{"compound": "amorphous InGaZnO4 quenched at 3 K/ps", "system": "O atom (bonded to 2 In and 2 Ga; 2.98 Å from the defect) at an O vacancy (charge 0; the missing O was bonded to 1 In, 1 Ga and 2 Zn; nearest metals Zn at 1.4 Å, Zn at 1.7 Å, In at 2.3 Å, Ga at 2.7 Å and Ga at 3.1 Å)", "method": "LAK on r²SCAN geometries", "remark": "such values missed their lab check; a learned potential made the glass; includes a lasting rearrangement of the glass", "¹⁷O QCC (C_Q) [MHz]": -4.15}